According to SevenNet-0 (machine-learned potential), NiIrTa [No. 44] (remark: doubtful: it relaxed to a cell whose proportions differ from the given one's by over 8%) has a volume of 14.3 Å³ per atom.